Ta4SiSe8 [F-43m] by DFT (r2SCAN) → mean atoms-in-molecules (AIM) basin volume for Ta 14.5 Å^3, mean atoms-in-molecules (AIM) basin volume for Si 13.4 Å^3, mean atoms-in-molecules (AIM) basin volume for Se 26.2 Å^3
CrF6In2Mg [I4/mmm] by r2SCAN+U → mean atoms-in-molecules (AIM) basin volume for Mg 4.5 Å^3, mean atoms-in-molecules (AIM) basin volume for In 23.3 Å^3, mean atoms-in-molecules (AIM) basin volume for Cr 10.0 Å^3, mean atoms-in-molecules (AIM) basin volume for F 13.5 Å^3